| Compound | Symmetry | System | Method | Result |
|---|---|---|---|---|
| KNaTeBr6 | P312 | neutral Br vacancy, 27-atom cell | r2SCAN | net magnetic moment of the simulation cell (spin only) 1 μB; highest spin moment of any atom 0.399 μB |
| Mg2Pd3Sn2 | R3m, rhombohedral | - | PET-OMat-S (machine-learned potential) | bulk modulus K 89 GPa |
| CaMgF4 | C2/c, monoclinic | neutral missing Ca atom (v(Ca)), periodic cell with 24 atoms | r2SCAN | mean outward relaxation of the nearest neighbours around the defect 0.176 angstrom; maximum displacement of a host atom from its unrelaxed position 0.475 angstrom |
| LaYPd2In4 | Amm2, orthorhombic | (010) surface plane, t_film = 11.4 Å | PBEsol | γ_surf 1.2 J/m² |
| Mg3NiIn3Ge2 | P-62m, hexagonal | - | MACE-MPA-0 (machine-learned potential) | bulk modulus K 55 GPa |
| V5Au | Cmmm, orthorhombic | Ag-on-Au substitution (Ag(Au)), site fraction 1/4 | r2SCAN+SOC | substitution energy 1.3 eV |
| Cu3PS4 | I-42m, tetragonal | Ge-on-P substitution (Ge(P)), site fraction 1/4 | SevenNet-0+D3(BJ) (machine-learned potential) | substitution energy -0.4 eV |
| β-Y2Si2O7 | C2/m | W substituting for Y, 1 in 6 | PBEsol | net magnetic moment of the simulation cell (spin only) 3 μB; highest spin moment of any atom 1.635 μB |